DFT results

- Ca$_3$AsSb (Pmm2), +2% (001) biaxial strain, out-of-plane dimension fixed: vdW-DF-cx energy relative to the unstrained cell 6.830 meV/atom, mean in-plane stress, positive in tension 1.474 GPa
- columbite calcium metaniobate, (001) biaxial strain, ε = +1.5%: PET-MAD-S 1.6+D3(BJ) (machine-learned potential) energy relative to the unstrained cell 2.787 meV/atom, mean in-plane stress, positive in tension 2.290 GPa
- SiGe$_{11}$ (P3m1), -0.75% uniaxial strain parallel to [11$\bar{2}$0]: PET-OMat-S (machine-learned potential) energy relative to the unstrained cell 0.506 meV/atom, uniaxial stress, positive in tension -0.881 GPa
- Cu$_4$TiS$_4$ (I$\bar{4}$2m), -4.5% (001) biaxial strain, out-of-plane dimension fixed: PET-OMAD-S+D3(BJ) (machine-learned potential) energy relative to the unstrained cell 50.98 meV/atom, mean in-plane stress, positive in tension -12.63 GPa
- ordered In$_{0.5}$Ga$_{0.5}$Se$_{0.5}$Te$_{0.5}$ (R3m), (0001) biaxial strain, ε = -1.2%: PBE+D3(BJ) energy relative to the unstrained cell 2.287 meV/atom, mean in-plane stress, positive in tension -1.008 GPa
- ordered AlP$_{0.5}$As$_{0.5}$ (P3m1), +2% (0001) biaxial strain, out-of-plane dimension fixed: DFT-LDA energy relative to the unstrained cell 10.29 meV/atom, mean in-plane stress, positive in tension 3.739 GPa
- In$_2$GaPSb$_2$ (I$\bar{4}$m2), -2% uniaxial strain parallel to [001]: PET-OMAD-S (machine-learned potential) energy relative to the unstrained cell 1.650 meV/atom, uniaxial stress, positive in tension -0.872 GPa
- PtSn$_2$Nb$_2$S$_{10}$ (Cm), shear strain of +4.5% between the [001] and [010] directions: PET-OMAD-S+D3(BJ) (machine-learned potential) energy relative to the unstrained cell 4.500 meV/atom, shear stress 1.550 GPa